Q: What does SevenNet-0 (machine-learned potential) give for ZrTaAlC (Imm2, no. 44)?
A: The shear modulus (Hill average) is 49.93 GPa, the Young's modulus (Hill average) is 133.2 GPa, the highest zone-centre vibration of the computed cell is 601.8 cm⁻¹, the energy of mixing from Ta2AlC and Zr2AlC in the P63/mmc structure is 3.704 meV/atom, the Poisson's ratio (Hill average) is 0.334 and the longitudinal speed of sound in a polycrystal is 4.988 km/s.

Task: estimate the SevenNet-l3i5 (machine-learned potential) result for HfTi2C2 (R-3m).
Answer: shear modulus (Hill average) 90.36 GPa, Young's modulus (Hill average) 229.6 GPa, elastic constant C11 368.7 GPa, elastic constant C12 110.0 GPa, elastic constant C13 77.56 GPa and elastic constant C33 262.2 GPa